Simulation summary

- BaSrZnTeO6 (space group F-43m): revPBE (remark: doubtful: it includes the strain energy of another functional's geometry) energy of mixing ΔE_mix (reference states: Ba2ZnTeO6 and Sr2ZnTeO6, both in space group Fm-3m) 5.149 meV/atom